Computed values

| formula | symmetry | case | functional | remark | result |
|---|---|---|---|---|---|
| La$_2$Ni$_4$AuSb$_3$ | P-4m2 | - | vdW-DF2 | - | density of states N(E) averaged over approximately E$_F$ ± 0.4 eV 0.598 states/eV per atom |
| GaBr$_2$ | - | slab cut parallel to the (001) plane, approximately 10 Å thick, with Cl on the outermost Br sites | HSE06 | - | electron affinity 3.30 eV |
| TiCu2 | Cmcm | (010) surface, 11.3 Å film | PBEsol | - | E$_{vac}$ − E$_F$ 4.59 eV |
| PdAu$_3$In (001) surface | Cmcm | 7.9-Å-thick slab | HSE06 | doubtful: it includes the strain energy of another functional's geometry | surface formation energy 1.11 J m⁻² |